Calculated properties

* Au2Ga2SeS3 (space group Cm): DFT-r2SCAN static ε_r 9